Calculated properties

crystal; space group; case; experiment; functional; result
Mg2GaAsN4; Pmn21; temperature: 300, mass of: Ga, mass: 114.8; -; Boltzmann equation in r2SCAN, with Ga's mass set to 114.8; "mean lattice thermal conductivity at 300 K by the Boltzmann equation in r2SCAN, with one element's mass changed 49.51 W/(m K); lattice thermal conductivity in its best direction at 300 K by the Boltzmann equation in r2SCAN, with one element's mass changed 56.10 W/(m K); lattice thermal conductivity in its worst direction at 300 K by the Boltzmann equation in r2SCAN, with one element's mass changed 38.06 W/(m K); ratio of the best direction's lattice thermal conductivity to the worst's at 300 K by the Boltzmann equation in r2SCAN, with one element's mass changed 1.47; mean lattice thermal conductivity with one isotope of each element at 300 K by the Boltzmann equation in r2SCAN, with one element's mass changed 51.73 W/(m K); mean width of the phonons, as a share of their frequency, at 300 K by the Boltzmann equation in r2SCAN, with one element's mass changed 0.53 %"
SrAg2Sn2; I4/mmm; -; -; DFT (r2SCAN); formation energy -0.4 eV/atom
GdFe5Si3; P4/mmm; -; -; Meep, on r2SCAN; "contrast of the mask's dense lines 96.9 %; mask's difference in best focus between two pitches 5.4 nm"
AuScO2; R-3m; -; -; HSE06, with r2SCAN's spin-orbit correction; theoretical band gap in the photodiode 2.72 eV
CaCoGe2O6; C2/c; -; -; r2SCAN+U; lowest optical vibration at Γ 92 cm⁻¹
BaIn2As2; P2/m; -; -; phonons at Γ and the response to a field (r2SCAN); "static permittivity, as AMSET was given it 19.7; polar phonon's effective energy 19 meV"
Ta2Co3Si; P63/mmc; -; -; DFT (r2SCAN); bulk modulus 266 GPa
Ti4NbIn3; I4/mmm; -; -; DFT (r2SCAN); "density 7.05 g/cm³; energy above competing phases 6 meV/atom; states at Fermi level 0.48 per eV per atom"
Cu6Zn2Ge; P-1; (210) surface; -; DFT (PBEsol); work function 4.8 eV
Cr5Se8; C2/m; -; -; DFT (r2SCAN); formation energy -0.8 eV/atom
Sr2LuBiO6; P21/c; -; -; r2SCAN+rVV10; "density 7.57 g/cm³; energy above competing phases -60 meV/atom; cohesive energy 5.56 eV/atom"
LuInO3(10-10) slab; P63cm; -; -; r2SCAN+rVV10; surface energy 1.4 J/m2
ZnGa2O4; Fd-3m; temperature: 300; thermal conductivity 22.13 W/(m K) (spinel, single crystal, 298 K), thermal conductivity 22.1 W/(m K) (spinel, single crystal, 298 K); Boltzmann equation in PET-OMat, on a structure that the potential relaxed and DFT didn't; "share of the lattice thermal conductivity that is tunnelling between modes at 300 K by the Boltzmann equation in a learned potential 4.00 %; share of the heat-carrying phonons' scattering that is by four-phonon collisions at 300 K by the Boltzmann equation in a learned potential 4.0 %; free path beyond which half of the heat is carried at 300 K by the Boltzmann equation in a learned potential 109.7 nm; lattice thermal conductivity along a at 300 K by the Boltzmann equation in a learned potential 18.59 W/(m K); lattice thermal conductivity along b at 300 K by the Boltzmann equation in a learned potential 18.59 W/(m K); lattice thermal conductivity along c at 300 K by the Boltzmann equation in a learned potential 18.59 W/(m K)"
C4N4Te; P212121; -; -; DFT (r2SCAN); "density 2.39 g/cm³; energy above competing phases 538 meV/atom; cohesive energy 5.23 eV/atom"
chalcopyrite-type BeSiP2; -; -; -; full matrix elements in PBEsol, on HSE06's bands; electron mobility from full matrix elements 560 cm²/(V s)
Ti2CdN; P63/mmc; -; -; DFT (r2SCAN); formation energy -1.1 eV/atom